DFT results

According to r2SCAN+rVV10, 2H-CdI2 in P-3m1 has a density of 5.65 g/cm³, an energy above competing phases of -80 meV/atom and a cohesive energy of 2.12 eV/atom. Measurements on it find a density of 5.67 g/cm³ (α (C6)) and a cohesive energy of 126 kcal/mol (CdI2 type).